EuAuP in No. 194 by DFT-r2SCAN => B$_0$ 77 GPa